DFT results

amorphous InGaZnO4 (cooled at 270 K/ps), O atom (of a hydroxyl; neighbours Zn at 1.99 Å (which has 4 O), In at 2.17 Å (6 O), In at 2.45 Å (6 O); H at 1.006 Å; 1.01 Å from the defect) at interstitial H (charge -1; as a hydroxyl; nearest metals Ga at 2.5 Å, Zn at 2.6 Å, Zn at 2.7 Å, In at 2.7 Å and Zn at 2.8 Å)
functional: HSE06 ΔSCF on r2SCAN geometries
remark: a learned potential made the glass; it may ionize in a larger cell; metals trap two of the electrons, and in HSE06 such forms are almost never as stable as charge +1; includes a lasting rearrangement of the glass; without the cell's charged background, about 0.2 eV higher per unit of positive charge
XPS chemical shift ΔE_b of the O 1s level relative to its mean in the defect-free film: 0.39 eV